Simulation summary

Compound  Space group  Case  Method  Remark  Lowest Γ-point phonon frequency excluding acoustic modes (imaginary reported as negative) [cm-1]
ScCuTe<sub>2</sub>  R-3m  -  PBEsol  -  22.74
Gd<sub>2</sub>Li<sub>2</sub>In  P4/mbm  -  r²SCAN  -  49.24
Tl<sub>2</sub>O  -  sheet  CHGNet 0.3.0+D3(BJ) (machine-learned potential)  -  36.38
RuNi<sub>3</sub>Al<sub>4</sub>  P4/mmm  -  HSE06  -  127.2
C<sub>10</sub>H<sub>2</sub>Cl<sub>2</sub>O<sub>2</sub>S<sub>2</sub>  P2<sub>1</sub>/c  under 2 GPa pressure  rVV10  -  14.61
C<sub>10</sub>H<sub>8</sub>Br<sub>2</sub>Fe  P2<sub>1</sub>  under 1 GPa pressure  rVV10  -  35.18
BaSrAl<sub>4</sub>Te<sub>4</sub>Se<sub>4</sub>  C222  -  MACE-MPA-0 (machine-learned potential)  -  14.65
MgLa<sub>2</sub>Cu<sub>3</sub>Al<sub>4</sub>  P-4m2  -  PET-OMAD-S (machine-learned potential)  doubtful: it relaxed to a cell whose proportions differ from the given one's by over 8%  67.21